Calculated properties

Crystal; Space group; Functional; Remark; Onset of direct absorption at 1 per μm [eV]; Calculated onset above band gap [eV]; Onset of direct absorption at 10 per μm [eV]; Direct absorption at 589 nm [per μm]; Efficiency of an ideal solar cell 0.5 μm thick by direct absorption [%]
matteuccite (NaHSO₄·H₂O); -; r²SCAN shifted to the HSE06 gap; -; 8.25; 0.79; 9.59; 0.00; 0.0
SrB₂S₄; I4/m; r²SCAN shifted to the HSE06 gap; -; 4.01; 0.21; 4.56; 0.00; 0.1
TlHg₃Cl₇; C2/m; r²SCAN+rVV10 shifted to the HSE06 gap; -; 3.94; 0.75; 4.38; 0.00; 0.1
Pb₂GeBr₆; P-31m; r²SCAN+rVV10 shifted to the HSE06 gap; -; 3.43; 0.47; 4.03; 0.00; 2.2
YP5O14; P1; r²SCAN shifted to the HSE06 gap; -; 8.07; 0.62; 8.69; 0.00; 0.0
LiPmS2; R-3m; r²SCAN shifted to the HSE06 gap; 4f levels left out; 3.58; 0.93; 3.64; 0.00; 0.7
RbScS₂; R-3m; r²SCAN shifted to the HSE06 gap; -; 3.68; 0.88; 3.75; 0.00; 0.4
PbV2O6; Pnma; r²SCAN shifted to the HSE06 gap; -; 3.50; 0.13; 3.60; 0.00; 1.3
Cs₃IBr₂; P-3m1; r²SCAN shifted to the HSE06 gap+SOC; -; 4.86; 0.18; 5.61; 0.00; 0.0
KMnCrCl₆; P-31c; r²SCAN+U+rVV10 shifted to the HSE06 gap; -; 3.43; 0.07; 5.07; 0.00; 1.0
RhIr(BO₃)₂; R-3; r²SCAN shifted to the HSE06 gap; -; 3.04; 0.03; 3.12; 0.00; 4.1
C₁₁H₁₃NO; P2₁; r²SCAN+rVV10 shifted to the HSE06 gap; -; 4.31; 0.12; 4.32; 0.00; 0.0
K₂U₂MoO₁₀; P2₁/c; r²SCAN shifted to the HSE06 gap+SOC; -; 3.27; 0.05; 3.92; 0.00; 2.0
C₃₀H₃₆N₂O₂; P-1; r²SCAN+rVV10 shifted to the HSE06 gap; -; 3.44; 0.13; 3.48; 0.00; 1.4
trigonal Na₄UO₂(CO₃)₃; -; r²SCAN shifted to the HSE06 gap; -; 4.27; 0.00; 4.95; 0.00; 0.0
Sn₂(PO₄)₂(SO₄); Cc; r²SCAN shifted to the HSE06 gap; -; 6.08; 0.79; 6.64; 0.00; 0.0
La₂MoSiO₈; P2₁/c; r²SCAN shifted to the HSE06 gap; -; 4.35; 0.19; 5.25; 0.00; 0.0
AgMgRhF₆; P-31c; r²SCAN shifted to the HSE06 gap; -; 4.02; 0.08; 4.06; 0.00; 0.0
CrSb(SeO3)4; P21/c; r²SCAN+U shifted to the HSE06 gap; -; 4.35; 0.39; 5.53; 0.00; 0.0
C₁₅H₁₂BF₄N₃O; P-1; r²SCAN+rVV10 shifted to the HSE06 gap; -; 2.80; 0.07; 3.00; 0.00; 6.8
Cs3BO3; Pbam; r²SCAN shifted to the HSE06 gap; -; 4.59; 0.56; 5.37; 0.00; 0.0
Hg₂SnF₈; C2/m; r²SCAN shifted to the HSE06 gap; -; 4.05; 0.67; 5.37; 0.00; 0.1
NaMnPuCl₆; P-31c; r²SCAN+U+rVV10 shifted to the HSE06 gap; -; 5.18; 1.58; 6.11; 0.00; 0.1
Na₄CaGe₂Se₆; C2; r²SCAN+rVV10 shifted to the HSE06 gap; -; 2.83; 0.02; 3.30; 0.00; 6.5